First-principles data

crystal, space group, system, functional, mixing energy [meV/atom], interaction parameter [eV per shared site], density [g/cm³], volume above Vegard's law [%]
Ni0.25Pd0.75Si, Pnma, random alloy, r²SCAN, 23.1, 0.247, 7.22, 0.5